Simulation summary

r²SCAN predicts that cubic Laves phase PuRu₂ has an absorption of a small sphere in water (400 to 700 nm) of 11 μm²/μm³ and an absorption of a small sphere in water (700 to 1350 nm) of 2.8 μm²/μm³.

r²SCAN predicts that orthorhombic Au₉Ca₃Sn₂ (space group Immm, No. 71) has an energy of formation of -0.52 eV/atom.

HSE gives cubic Lu₃Ni₅O₁₂ (space group Ia3̄d, No. 230) a calculated least direct gap of 1.86 eV.

r²SCAN predicts that orthorhombic B₃Co₂Ta (space group Pnma, No. 62) has a states at Fermi level with spin-orbit coupling of 0.34 per eV per atom and a cohesive energy with spin-orbit coupling of 6.39 eV/atom.

r²SCAN gives the 119Sn Mössbauer spectrum of cubic InNb₆Sn (space group Pm3̄, No. 200) an isomer shift against CaSnO3 or SnO2 (Sn) of 1.41 mm/s and a quadrupole splitting (Sn) of 0.00 mm/s.

r²SCAN predicts that Ru2As3 (space group C2/m) has an absorption of a small sphere in water (400 to 700 nm) of 9.0 μm²/μm³ and an absorption of a small sphere in water (700 to 1350 nm) of 3.9 μm²/μm³.

r2SCAN+rVV10 predicts that monoclinic C₆H₂N₃O₇Tl (space group P2₁/c, No. 14) has a mean Bader charge (Tl) of 0.90 e, a mean Bader charge (C) of 0.32 e, a mean Bader charge (O) of -0.60 e, a mean Bader charge (N) of 0.34 e and a mean Bader charge (H) of 0.19 e.

r²SCAN predicts that Hf7Ni3 (space group P63mc) has a nearest neighbours (Hf–Ni) of 2.54 Å.

r²SCAN gives orthorhombic NiPd₂S₂ (space group Ibam, No. 72) a colour CIELAB (L*) of 80, a colour CIELAB (a*) of 2, a colour CIELAB (b*) of -2 and a colour CIELAB (C*) of 2.

r2SCAN+rVV10 gives triclinic C₇H₁₁N₃O₂S (space group P1̄, No. 2) an electron density of states mass of 10 m_e, an effective density of conduction states at 300 K of 8.3e+20 per cm³, a distance to the next conduction band of 0.11 eV, a hole mass of 3.8 m_e, a hole density of states mass of 4.0 m_e and an effective density of valence states at 300 K of 2e+20 per cm³.

r2SCAN+U gives monoclinic C₂CeCsO₆ (space group C2/c, No. 15) an energy of formation of -2.39 eV/atom.

HSE gives orthorhombic Pu₂S₅U (space group Pnma, No. 62) a calculated band gap of 1.29 eV.

r²SCAN predicts that tetragonal CoGa₈Sm₂ (space group P4/mmm, No. 123) has a volume of 18.3 Å³/atom.

r²SCAN predicts that Sc2PtCu2AuAl2 (space group P-4m2) has a mean Bader charge (Sc) of 1.60 e, a mean Bader charge (Pt) of -2.52 e, a mean Bader charge (Cu) of -0.64 e, a mean Bader charge (Au) of -2.10 e and a mean Bader charge (Al) of 1.36 e.

r2SCAN+rVV10 predicts that orthorhombic CaCuSe₃Sr (space group Cmcm, No. 63) has a permittivity at 633 nm (ε1) of 2.5 and a permittivity at 633 nm (ε2) of 0.70.

r²SCAN predicts that LaY2Ru2 (space group P4/mbm) has a resistivity times mean free path along worst axis of 30.1 ×10⁻¹⁶ Ω m².

r2SCAN+rVV10 predicts that hexagonal Mo₂SeTe₃ (space group P6̄m2, No. 187) has an electrons per atom (filled shells, Mo 4d) of 5.4, a band centre from the valence band top (filled shells, Mo 4d) of -2.46 eV, an electrons per atom (filled shells, Te 5s) of 1.8, a band centre from the valence band top (filled shells, Te 5s) of -11.28 eV, an electrons per atom (filled shells, Te 5p) of 4.1 and a band centre from the valence band top (filled shells, Te 5p) of -3.07 eV.

r²SCAN predicts that monoclinic Li₂PoS₃ (space group P2₁/c, No. 14) has an energy of formation of -0.80 eV/atom.

r²SCAN gives tetragonal Cu₄Mg₃ (space group I4/mmm, No. 139) a calculated band gap of 0.00 eV.

r2SCAN+SOC gives BaGaF5 (space group C2/c) a valence spin splitting of 0.00 meV, a valence spin splitting coefficient α of 0.00 eV Å, a conduction spin splitting of 0.00 meV and a conduction spin splitting coefficient α of 0.00 eV Å.

HSE gives orthorhombic MgNa₂Te₂ (space group Ibam, No. 72) a calculated band gap of 2.96 eV.

r²SCAN predicts that tetragonal Al₂Ga₂Mg (space group I4/mmm, No. 139) has a mean interband ε2 from 800 to 2500 nm of 18.

r²SCAN gives hexagonal La₄MnOSe₆ (space group P6₃mc, No. 186) a mean electron mass of 2.50 m_e.

r²SCAN gives La3Pd5Al6 (space group Pmmn) a nearest neighbours (Pd–Al) of 2.58 Å and a nearest neighbours (La–Pd) of 3.03 Å.

r²SCAN predicts that Ag2BeGeS4 (space group I-4) has a distance to the next valence band of 0.25 eV.

r2SCAN+rVV10 predicts that Cs3La2NpS6 (space group C2/m) has a nearest neighbours (Np–S) of 2.85 Å, a nearest neighbours (La–S) of 2.91 Å and a nearest neighbours (Cs–S) of 3.50 Å.

r²SCAN predicts that rhombohedral AuCu₂Sc₄Zn (space group R3̄m, No. 166) has a resistivity times mean free path along worst axis of 12.1 ×10⁻¹⁶ Ω m².

r²SCAN predicts that the 119Sn Mössbauer spectrum of orthorhombic SbSn₃Ta₁₂ (space group Pmmm, No. 47) has a mean isomer shift against CaSnO3 or SnO2 of 1.25 mm/s.

r²SCAN gives rhombohedral CaGa₁₂Pt₆ (space group R3̄m, No. 166) an energy of formation of -0.61 eV/atom.

r2SCAN+SOC gives monoclinic C₈H₁₆N₄O₅ (space group P2₁, No. 4) a valence spin splitting of 0.00 meV and a conduction spin splitting of 0.00 meV.

r²SCAN predicts that ScZn8 (space group I4/mmm) has a colour CIELAB (L*) of 88, a colour CIELAB (a*) of 2, a colour CIELAB (b*) of 2 and a colour CIELAB (C*) of 3.

r²SCAN gives TaWAl6 (space group P4/mmm) a nearest neighbours (Al–Al) of 2.70 Å, a nearest neighbours (Ta–Al) of 2.70 Å and a nearest neighbours (W–Al) of 2.70 Å.